compound & symmetry & case & method & remark & result \\
\hline
HfZr3Cu4 & P4mm & - & r²SCAN & - & modulus of rigidity (G) 51.5 GPa; tensile modulus 136 GPa \\
AcMg2Bi2 & P-3m1 & (01-13) surface & r2SCAN+rVV10 & - & surface energy σ 0.55 J/m² \\
TaNb2N4 & P4/mmm & - & r²SCAN & - & calculated electronic band gap 0.00 eV \\
BaTl2O & P4/nmm & - & r²SCAN & - & formation energy from the elements -1.34 eV/atom \\
AuIr3O8 & Cmmm & (001) surface & r²SCAN & - & E_vac − EF 5.80 eV \\
Pb3Sb4O9 & R-3m & - & HSE06 & - & net magnetic moment μ 0.00 μ_B/atom \\
NaSc2AsS2 & R-3m & start: r²SCAN, carriers: electrons & G0W0@r2SCAN & - & G0W0 electron effective mass along the lightest direction 0.39 m_e; me* (G0W0, heaviest direction) 2.39 m_e; assured G0W0 electron DOS effective mass 1.86 m_e; G0W0 Fermi surface complexity factor for electrons 6.4; assured electron complexity factor (G0W0) 6.4 \\
TmBiO3 & R-3 & - & r²SCAN & - & mass density 9.47 g/cm3; decomposition energy (negative if stable) 67 meV per atom \\
CaGe3Si4 & P-3m1 & - & r²SCAN & - & cell volume per atom 21.6 Å³ per atom \\
ZrTi3 & Pmmn & (102) surface & r²SCAN & - & E_vac − EF 3.36 eV \\
MgNiO2 & R-3m & temperature: 300, mass of: Mg, mass: 58.7 & Boltzmann equation in the hybrid HSE06, with Mg's mass set to 58.7 & without scattering by spins & orientationally averaged κph at room temperature from the BTE with HSE06 force constants and an artificial mass for one element 24.42 W/(m K); phonon thermal conductivity κph in the best heat-conducting direction at room temperature from HSE06 Boltzmann transport, with the mass of one atomic species altered 24.96 W/(m K); smallest eigenvalue of κ_lat (HSE06, phonon BTE, T = 300 K, one element's mass altered) 24.15 W/(m K); lattice thermal conductivity anisotropy ratio κ_max/κ_min at room temperature (BTE, HSE06, one element's mass changed) 1.03; HSE06-BTE mean phonon thermal conductivity κph at room temperature with no isotope disorder and the mass of one element substituted 25.39 W/(m K); a-axis lattice thermal conductivity at room temperature (BTE, HSE06, atomic mass of one element modified) 24.15 W/(m K) \\
RuRh3Be16Al4 & P3m1 & - & r²SCAN & - & net magnetic moment μ 0.00 μ_B/atom \\